With r2SCAN, we obtain for Fe₄Ni₃ (space group No. 2) a density ρ of 8.39 g/cm³, an E_hull (compound itself excluded from the hull) of 29 meV per atom, an E_coh of 4.72 eV/atom and a density of states at the Fermi energy of 0.69 per eV per atom.

Calculations on hexagonal MnNiGe with r2SCAN yield a density ρ of 7.89 g/cm³, an E_hull (compound itself excluded from the hull) of 39 meV per atom, an E_coh of 4.21 eV/atom and a density of states at the Fermi energy of 0.31 per eV per atom.

With r2SCAN, we obtain for MnFeGa (space group No. 156) a density ρ of 7.55 g/cm³, an E_hull (compound itself excluded from the hull) of 18 meV per atom, an E_coh of 3.73 eV/atom and a density of states at the Fermi energy of 0.25 per eV per atom.

With r2SCAN+rVV10, we obtain for Au₂SnSeS₂ (space group No. 36) a density ρ of 7.08 g/cm³, an E_hull (compound itself excluded from the hull) of 100 meV per atom and an E_coh of 3.51 eV/atom.